Computed values

compound & space group & system & method & remark & adsorption energy ΔE_ads of H2O dissociated into neighboring fragments, calculated with r2SCAN [eV] \\
\hline
hexagonal manganese mononitride (MnN) & P6_3/mmc & (10-10)-oriented surface & r2SCAN & on (10−10), O next to Mn, H to N & -1.33 \\
tetragonal FeNi6Al(112) surface & P4/mmm & - & r2SCAN & on (112), O next to Al and Ni, H to Ni & -1.47 \\
orthorhombic Co5Ni3Pt7(100) surface & Cmmm & - & r2SCAN & on the first side of (100), next to Ni and Pt & -0.65 \\
Pt4Cu2ZnAl & P4/mmm & (112) surface & r2SCAN & on (112), O next to Al and Cu, H to Cu and Pt & -1.12 \\
rock-salt tantalum monocarbide(100) surface & Fm-3m & - & r2SCAN & on (100), O next to Ta, H to C & -0.53 \\
cubic FeNi3Si8(111) surface & Pm-3m & - & r2SCAN & on (111), O next to Si, H to Ni and Si & -0.86 \\
tetragonal Sc6Rh8Hg3(001) surface & P4/mmm & - & r2SCAN & on (001), O next to Hg, H to Rh & 1.14 \\
tetragonal BaCa2Ru2O7(001) surface & P4_2/mnm & - & r2SCAN & on (001), O next to Ca, H to O & -1.40 \\
monoclinic Sr3Ir2O7(100) surface & C2/c & - & r2SCAN & on (100), O next to Sr, H to O & -1.03 \\
tetragonal HfNbC2(110) surface & P4/nmm & - & r2SCAN & on (110), O next to Hf, H to C & -1.12 \\
Fe3Co14Ni6B6 & R-3m & (0001) surface & r2SCAN & on (0001), O next to Co and Ni, H to Co, Fe and Ni & -1.19 \\
tetragonal Ni4Cu4Al(301) surface & I4/mmm & - & r2SCAN & on (301), O next to Al and Ni, H to Cu and Ni & -1.25 \\